Computed values

NbRuPt2 (P4/mmm) by DFT-PBEsol -> DOS within ~0.4 eV of E<sub>F</sub> 0.575 states/eV per atom
AlCu<sub>3</sub>Pt<sub>4</sub> (No. 12), Co-on-Pt substitution, 1 in 16 by DFT-r2SCAN -> DOS within ~0.4 eV of E<sub>F</sub> 0.402 states/eV per atom, spin polarization ratio near the Fermi energy -7.09 %, total magnetic moment per cell 2.188 μB, largest atomic spin magnetic moment 2.002 μB
Al<sub>9</sub>Ag<sub>2</sub>Ti (No. 123) by r2SCAN+D3(BJ)-ATM -> DOS within ~0.4 eV of E<sub>F</sub> 0.388 states/eV per atom
AlB2-type YSi<sub>2</sub>, Re-on-Y substitution, 12.5% Re by DFT-PBEsol -> DOS within ~0.4 eV of E<sub>F</sub> 0.402 states/eV per atom
CaPdIn5 (P4/mmm) by DFT-r2SCAN -> DOS within ~0.4 eV of E<sub>F</sub> 0.329 states/eV per atom
In4AlGaAs2Sb4 (C222) by DFT-HSE06 -> DOS within ~0.4 eV of E<sub>F</sub> 0.324 states/eV per atom
W<sub>2</sub>VNb (No. 216), Pb-on-vanadium substitution, 1 in 8 by DFT-HSE06 -> DOS within ~0.4 eV of E<sub>F</sub> 0.623 states/eV per atom
CuRh<sub>9</sub>Ti<sub>2</sub> (No. 123), neutral Rh vacancy (site 4 of 4), 48-atom cell by DFT-HSE06 -> DOS within ~0.4 eV of E<sub>F</sub> 0.579 states/eV per atom
Cu<sub>2</sub>Ag<sub>2</sub>O<sub>3</sub> (No. 70) by DFT-r2SCAN -> DOS within ~0.4 eV of E<sub>F</sub> 0.120 states/eV per atom, spin polarization ratio near the Fermi energy 7.84 %, largest atomic spin magnetic moment 0.643 μB
PbPdYb (No. 189), Zr-on-Yb substitution, 1 in 9 by HSEsol (remark: doubtful) -> DOS within ~0.4 eV of E<sub>F</sub> 0.430 states/eV per atom
Sn<sub>2</sub>MoNbS<sub>8</sub> (No. 25), Ga-on-Sn substitution (site 2 of 2), 1 in 4 by optB88-vdW -> DOS within ~0.4 eV of E<sub>F</sub> 0.570 states/eV per atom
AlRh<sub>4</sub>Ca<sub>2</sub>Si<sub>3</sub> (No. 21), As-on-Si substitution (4-fold site), 1 in 9 by DFT-PBEsol (remark: doubtful: it relaxed to a cell whose proportions differ from the given one's by over 8%) -> DOS within ~0.4 eV of E<sub>F</sub> 0.440 states/eV per atom